Calculated properties

HSE06 + SOC run on BaMg₅Si₃ (space group Cmcm, orthorhombic), mobile electrons finished: maximum power factor per unit relaxation time (PF/τ) at 300 K = 9.3 ×10¹⁰ W/(m K² s), maximum power factor per unit relaxation time (PF/τ) at 600 K = 26 ×10¹⁰ W/(m K² s), maximum power factor per unit relaxation time (PF/τ) at 900 K = 42 ×10¹⁰ W/(m K² s)
r²SCAN+U and HSE06 run on NiRh2O4 (space group I41/amd) finished: static dielectric constant = 10
r²SCAN+rVV10 run on Sr₃Ca₅Te₈ (space group R-3m, rhombohedral), T/K = 300 finished: κL along a in a single 100 nm grain = 3.7 W m⁻¹ K⁻¹, phonon thermal conductivity in the b direction inside one 100 nm grain = 3.7 W m⁻¹ K⁻¹, c-axis lattice thermal conductivity of a single 100 nm grain = 3.8 W m⁻¹ K⁻¹
r²SCAN + SOC run on Sc₄O₄Se₃ (space group Amm2, orthorhombic), mobile electrons (remark: The undoped crystal's own electrons and holes change the coefficient by 10 μV/K or more up to 10¹⁸ per cm³ at 900 K, and the second set's often at heavier doping and lower temperature too. Those values hang on the gap, and on giving electrons and holes the same relaxation time. r2SCAN usually makes a gap too narrow. HSE06 gives these bands a gap of 1.39 eV) finished: Seebeck coefficient (1e+18 cm⁻³ doping, 600 K) = -594 μV K⁻¹, Seebeck coefficient (1e+19 cm⁻³ doping, 600 K) = -396 μV K⁻¹, Seebeck coefficient (1e+20 cm⁻³ doping, 600 K) = -199 μV K⁻¹, Seebeck coefficient (1e+21 cm⁻³ doping, 600 K) = -37 μV K⁻¹